Crystal  Symmetry  Method  Remark  Result
orthorhombic Zn3HgS4  Pmm2, #25  DFT-PBEsol  -  calculated electronic band gap 1.11 eV
tetragonal Sr2Pd3AgBi4  P-4m2, #115  DFT-PBEsol  without LO-TO splitting  highest optical phonon frequency at Γ 166 cm-1